{"formula": "amorphous Sb24Te53.2S22.8", "xc": "a learned potential", "dens. [g/cm3]": 5.350, "atomic number density ρ0 [atoms/nm³]": 30.86, "mean coordination number": 2.67}
{"formula": "a-Hf19.8Zr17.6O38.2N24.4", "xc": "r2SCAN+rVV10", "remark": "a learned potential made the glass", "dens. [g/cm3]": 7.788, "Young's modulus [GPa]": 150, "⟨CN_cation⟩": 6.02, "average bond distance [Å]": 2.144, "ΔEf [eV per atom]": -2.86}
{"formula": "a-Zr20.9Si7Sr6.2Hf4.6O41.7N19.6", "xc": "r2SCAN+rVV10", "remark": "a learned potential made the glass", "dens. [g/cm3]": 5.419, "Young's modulus [GPa]": 116, "⟨CN_cation⟩": 5.80, "average bond distance [Å]": 2.182, "ΔEf [eV per atom]": -2.84}
{"formula": "a-Si-Al-P-O (cation ratio Si:Al:P = 39:36:25)", "xc": "r2SCAN+rVV10", "remark": "a learned potential made the glass", "dens. [g/cm3]": 2.410, "Young's modulus [GPa]": 65.1, "⟨CN_cation⟩": 4.04, "average bond distance [Å]": 1.647, "ΔEf [eV per atom]": -2.88}
{"formula": "amorphous Sr-doped SiO2 (11 cation % Sr)", "xc": "r2SCAN+rVV10", "remark": "a learned potential made the glass", "dens. [g/cm3]": 2.490, "Young's modulus [GPa]": 64.9, "⟨CN_cation⟩": 4.22, "average bond distance [Å]": 1.771, "ΔEf [eV per atom]": -3.01}
{"formula": "amorphous Si36Al35Ti22P7 oxide", "xc": "r2SCAN+rVV10", "remark": "a learned potential made the glass", "dens. [g/cm3]": 2.789, "Young's modulus [GPa]": 83.2, "⟨CN_cation⟩": 4.30, "average bond distance [Å]": 1.740, "ΔEf [eV per atom]": -3.05}
{"formula": "a-La-Zr-Te-O (cation ratio La:Zr:Te = 32:7:61)", "xc": "r2SCAN+rVV10", "remark": "a learned potential made the glass", "dens. [g/cm3]": 5.626, "Young's modulus [GPa]": 49.8, "⟨CN_cation⟩": 5.20, "average bond distance [Å]": 2.230, "ΔEf [eV per atom]": -2.12}
{"formula": "amorphous As39Ge13Se48", "xc": "r2SCAN+rVV10", "remark": "a learned potential made the glass", "dens. [g/cm3]": 4.410, "Young's modulus [GPa]": 17.6, "mean coordination number": 2.65, "average bond distance [Å]": 2.429, "ΔEf [eV per atom]": -0.0625}
{"formula": "a-Al-Ba-O (cation ratio Al:Ba = 60:40)", "xc": "r2SCAN+rVV10", "remark": "a learned potential made the glass", "dens. [g/cm3]": 4.173, "Young's modulus [GPa]": 64.1, "⟨CN_cation⟩": 5.18, "average bond distance [Å]": 2.309, "ΔEf [eV per atom]": -3.22}
{"formula": "nickel-yttrium-titanium metallic glass (68 at.% Ni, 26 at.% Y and 6 at.% Ti)", "xc": "DFT-r2SCAN", "remark": "a learned potential made the glass", "dens. [g/cm3]": 7.091, "mean coordination number": 11.5, "average bond distance [Å]": 2.760, "ΔEf [eV per atom]": -0.260}
{"formula": "amorphous Hf74Nb14Si12 oxide", "xc": "r2SCAN+rVV10", "remark": "a learned potential made the glass", "dens. [g/cm3]": 7.649, "Young's modulus [GPa]": 128, "⟨CN_cation⟩": 5.92, "average bond distance [Å]": 2.045, "ΔEf [eV per atom]": -3.49}
{"formula": "amorphous Si59Ba20Al13Zr8 oxide", "xc": "r2SCAN+rVV10", "remark": "a learned potential made the glass", "dens. [g/cm3]": 3.360, "Young's modulus [GPa]": 69.8, "⟨CN_cation⟩": 4.88, "average bond distance [Å]": 2.074, "ΔEf [eV per atom]": -3.16}
{"formula": "a-Ge-Nb-Si-O (cation ratio Ge:Nb:Si = 44:32:24)", "xc": "r2SCAN+rVV10", "remark": "a learned potential made the glass", "dens. [g/cm3]": 3.446, "Young's modulus [GPa]": 51.7, "⟨CN_cation⟩": 4.43, "average bond distance [Å]": 1.788, "ΔEf [eV per atom]": -2.37}
{"formula": "a-Zn-Sn-Ga-O (cation ratio Zn:Sn:Ga = 75:13:12)", "xc": "r2SCAN+rVV10", "remark": "a learned potential made the glass", "dens. [g/cm3]": 5.785, "Young's modulus [GPa]": 104, "⟨CN_cation⟩": 4.48, "average bond distance [Å]": 1.992, "ΔEf [eV per atom]": -1.66}
{"formula": "a-IGTO (Sn:Ga:In = 46:34:20)", "xc": "r2SCAN+rVV10", "remark": "a learned potential made the glass", "dens. [g/cm3]": 6.304, "Young's modulus [GPa]": 118, "⟨CN_cation⟩": 5.42, "average bond distance [Å]": 2.037, "ΔEf [eV per atom]": -1.83}
{"formula": "amorphous Ti59Ba41 oxide", "xc": "r2SCAN+rVV10", "remark": "a learned potential made the glass", "dens. [g/cm3]": 4.595, "Young's modulus [GPa]": 63.8, "⟨CN_cation⟩": 6.25, "average bond distance [Å]": 2.361, "ΔEf [eV per atom]": -3.37}
{"formula": "a-Si-B-Y-O (cation ratio Si:B:Y = 70:15:15)", "xc": "r2SCAN+rVV10", "remark": "a learned potential made the glass", "dens. [g/cm3]": 2.691, "Young's modulus [GPa]": 62.1, "⟨CN_cation⟩": 4.14, "average bond distance [Å]": 1.738, "ΔEf [eV per atom]": -3.03}
{"formula": "a-Si24.9Y13.4O45N16.6", "xc": "a learned potential", "dens. [g/cm3]": 3.605, "atomic number density ρ0 [atoms/nm³]": 76.27, "⟨CN_cation⟩": 4.90}
{"formula": "amorphous Zr60W40 oxide", "xc": "r2SCAN+rVV10", "remark": "a learned potential made the glass", "dens. [g/cm3]": 5.880, "Young's modulus [GPa]": 82.2, "⟨CN_cation⟩": 5.92, "average bond distance [Å]": 2.033, "ΔEf [eV per atom]": -2.98}
{"formula": "a-Si-B-O (cation ratio Si:B = 64:36)", "xc": "r2SCAN+rVV10", "remark": "a learned potential made the glass", "dens. [g/cm3]": 2.083, "Young's modulus [GPa]": 44.2, "⟨CN_cation⟩": 3.63, "average bond distance [Å]": 1.545, "ΔEf [eV per atom]": -2.82}
{"formula": "amorphous W/Sn-doped In2O3 (11 cation % W and 6 cation % Sn)", "xc": "r2SCAN+rVV10", "remark": "a learned potential made the glass", "dens. [g/cm3]": 6.978, "Young's modulus [GPa]": 105, "⟨CN_cation⟩": 5.70, "average bond distance [Å]": 2.128, "ΔEf [eV per atom]": -1.87}
{"formula": "amorphous silicon-antimony-tellurium (15 at.% Si, 45 at.% Sb and 40 at.% Te)", "xc": "r2SCAN+rVV10", "remark": "a learned potential made the glass", "dens. [g/cm3]": 5.455, "Young's modulus [GPa]": 25.3, "mean coordination number": 2.87, "average bond distance [Å]": 2.768, "ΔEf [eV per atom]": 0.0622}
{"formula": "amorphous Ga37Sn30Zr22Zn11 oxide", "xc": "r2SCAN+rVV10", "remark": "a learned potential made the glass", "dens. [g/cm3]": 5.750, "Young's modulus [GPa]": 123, "⟨CN_cation⟩": 5.34, "average bond distance [Å]": 2.022, "ΔEf [eV per atom]": -2.27}
{"formula": "amorphous Zr72Ta21Lu7 oxide", "xc": "r2SCAN+rVV10", "remark": "a learned potential made the glass", "dens. [g/cm3]": 6.330, "Young's modulus [GPa]": 126, "⟨CN_cation⟩": 6.37, "average bond distance [Å]": 2.114, "ΔEf [eV per atom]": -3.52}